Computed values

Calculations on monoclinic Na5TeO6 (space group C2/m) with r2SCAN yield a resistivity times mean free path along worst axis of 187 ×10⁻¹⁶ Ω m² and a spin polarisation of current of -100 %.
With r2SCAN, we obtain for monoclinic Cs3Rb2UO6 (space group C2/m) a resistivity times mean free path along worst axis of 747 ×10⁻¹⁶ Ω m² and a spin polarisation of current of -100 %.
With r2SCAN+U, we obtain for orthorhombic lanthanum manganite a resistivity times mean free path along worst axis of 42.9 ×10⁻¹⁶ Ω m² and a spin polarisation of current of 100 %.
With r2SCAN, we obtain for orthorhombic CrRh3 (space group Pmmn) a resistivity times mean free path along worst axis of 18.3 ×10⁻¹⁶ Ω m².
With r2SCAN, we obtain for tetragonal Y2ZrIn (space group P4/mmm) a resistivity times mean free path along worst axis of 38.5 ×10⁻¹⁶ Ω m².
Calculations on Ba3Ag4 (space group C2/m) with r2SCAN yield a resistivity times mean free path along worst axis of 37.8 ×10⁻¹⁶ Ω m².
With r2SCAN, we obtain for orthorhombic Ta2Nb2Pd (space group Fmmm) a resistivity times mean free path along worst axis of 12.4 ×10⁻¹⁶ Ω m².
Calculations on orthorhombic CaAu5In2 (space group Immm) with r2SCAN yield a resistivity times mean free path along worst axis of 16.9 ×10⁻¹⁶ Ω m².
Calculations on Ti2NbRh (space group P4/mmm) with r2SCAN yield a resistivity times mean free path along worst axis of 15.5 ×10⁻¹⁶ Ω m².
Calculations on tetragonal Pd6GeSb (space group P4/mmm) with r2SCAN yield a resistivity times mean free path along worst axis of 20.8 ×10⁻¹⁶ Ω m².
With r2SCAN, we obtain for orthorhombic SrLaGa4 (space group Immm) a resistivity times mean free path along worst axis of 58.2 ×10⁻¹⁶ Ω m².
With r2SCAN, we obtain for monoclinic Ca3Zn2Al4 (space group C2/m) a resistivity times mean free path along worst axis of 37.1 ×10⁻¹⁶ Ω m².
Calculations on monoclinic PdAu2Ga8 (space group C2/m) with r2SCAN yield a resistivity times mean free path along worst axis of 13.7 ×10⁻¹⁶ Ω m².
With r2SCAN, we obtain for monoclinic Hf2Zr4Ti (space group C2/m) a resistivity times mean free path along worst axis of 13.7 ×10⁻¹⁶ Ω m².
Calculations on orthorhombic TiFe3 (space group Cmcm) with r2SCAN yield a resistivity times mean free path along worst axis of 11.4 ×10⁻¹⁶ Ω m² and a spin polarisation of current of -6 %.
With r2SCAN, we obtain for orthorhombic Hf2AlSi (space group Amm2) a resistivity times mean free path along worst axis of 18.6 ×10⁻¹⁶ Ω m².